AlAg$_{5}$ (P4/mmm), neutral Ag monovacancy (V$_{Ag}$) (site 3 of 3), 24-atom cell, Ag-rich | AM05 (remark: doubtful: it includes the strain energy of another functional's geometry) | defect formation energy 1.2 eV
Sn$_{4}$Pt$_{3}$MnBa$_{2}$ (P$\bar{4}$m2), neutral Sn monovacancy (V$_{Sn}$) (site 2 of 3), 30-atom cell, from the pure elements | PET-OMat-S (machine-learned potential) | defect formation energy 1.7 eV
Sn$_{4}$S$_{6}$SeTe (Cm), neutral S monovacancy (V$_{S}$) (site 4 of 4), 24-atom cell, from the pure elements | MS-B86bl (remark: doubtful: it includes the strain energy of another functional's geometry) | defect formation energy 1.2 eV
RuPdCaGe$_{2}$ (I$\bar{4}$m2), neutral Ca monovacancy (V$_{Ca}$), 25-atom cell, from the pure elements | GGA-PBEsol | defect formation energy 3.3 eV
Sn$_{2}$Pd$_{4}$ScMg (R$\bar{3}$m), neutral Sn monovacancy (V$_{Sn}$), 32-atom cell, from the pure elements | r2SCAN+SOC (remark: doubtful: it includes the strain energy of another functional's geometry) | defect formation energy 2.3 eV
InGa5Al2Sb8 (P1), neutral Sb vacancy (site 2 of 8), 32-atom cell, from the pure elements | GGA-PBEsol | defect formation energy 2.2 eV
Mg4Au2Zn (R-3m), neutral Au-on-Mg antisite (11-fold site), 28-atom cell, from the pure elements | HSE (remark: doubtful: it includes the strain energy of another functional's geometry) | defect formation energy 0.1 eV
Mo$_{2}$W$_{5}$Nb (I4/mmm), neutral antisite Mo on the Nb sublattice (Mo$_{Nb}$), 32-atom cell, from the pure elements | GGA-PBEsol | defect formation energy 0.2 eV
SnNiIn (F$\bar{4}$3m), neutral antisite Sn on the In sublattice (Sn$_{In}$), 24-atom cell, from the pure elements | WC | defect formation energy -0.1 eV
WNb$_{2}$TiC$_{2}$ (Pm), neutral C monovacancy (V$_{C}$) (next to 2 Nb, 1 Ti and 3 W), 24-atom cell, from the pure elements | r²SCAN | defect formation energy 2.7 eV
AlInPSb (Pmc2$_{1}$), neutral Al monovacancy (V$_{Al}$), 32-atom cell, from the pure elements | GGA-PBEsol (remark: doubtful) | defect formation energy 2.6 eV
NiCo$_{3}$La$_{2}$Si$_{4}$ (P$\bar{4}$m2), neutral Co monovacancy (V$_{Co}$) (site 3 of 3), 30-atom cell, from the pure elements | HSE (remark: doubtful: it includes the strain energy of another functional's geometry) | defect formation energy 1.7 eV
RhIr$_{4}$La$_{2}$Ge$_{3}$ (P$\bar{4}$m2), neutral antisite La on the Ir sublattice (La$_{Ir}$) (site 3 of 3), 30-atom cell, from the pure elements | r2SCAN+SOC | defect formation energy 1.7 eV
WSnAl$_{2}$O$_{8}$ (Cm), neutral Al self-interstitial (Al$_{i}$), 36-atom cell, from the pure elements | r²SCAN (remark: doubtful: it includes the strain energy of another functional's geometry) | defect formation energy -3.2 eV
SnCuAu$_{4}$Mg$_{2}$ (R$\bar{3}$m), neutral Au monovacancy (V$_{Au}$) (14-fold site), 32-atom cell, from the pure elements | r²SCAN | defect formation energy 0.2 eV
Ta$_{4}$BaLi$_{3}$O$_{12}$ (Im$\bar{3}$), neutral Li monovacancy (V$_{Li}$), 40-atom cell, from the pure elements | vdW-DF-cx (remark: doubtful: it includes the strain energy of another functional's geometry) | defect formation energy 2.0 eV